- ZnCdSnGeAs4 (P1): HSE06 (remark: doubtful: it includes the strain energy of another functional's geometry) E_mix (ref. ZnCdGe2As4 and ZnCdSn2As4, both P1) 6.229 meV per atom